Calculated properties

compound  case  method  remark  step formation energy β per unit length extrapolated to infinite terrace width from 5.9–13.7 Å wide terraces [meV/Å]
MoSi2  step along [1-11] on the (110) surface, C11b structure, unreconstructed, one layer high  DFT-PBEsol  the same calculation in r2SCAN+rVV10 missed its lab check  122.3